Calculated properties

When an Al–Y defect pair (Al_Hf–Y_Zr) in ordered Hf0.5Zr0.5O2 in Pc (polar orthorhombic phase, Hf and Zr in alternate (001) planes, charge -1, spin 1/2, about C1 symmetry, nucleus: Zr with 7 O at 2.00 to 2.31 Å, 3.2 Å from the atom with the most spin) is calculated with HSE06 (remark: this charge is never the stable one; the isotropic part lacks core polarization), the ⁹¹Zr dipolar hyperfine term T (A∥ = a_iso + 2T) is -0.08 MHz.
When an Al–Ta defect pair (Al_Zr–Ta_Zr) in monoclinic zirconia in P2_1/c (charge -1, spin 1/2, about C1 symmetry, nucleus: Zr with 7 O at 2.04 to 2.28 Å, 3.4 Å from the atom with the most spin) is calculated with HSE06 (remark: hardly checked against measurements for such a metal; the isotropic part lacks core polarization), the ⁹¹Zr dipolar hyperfine term T (A∥ = a_iso + 2T) is 0.60 MHz.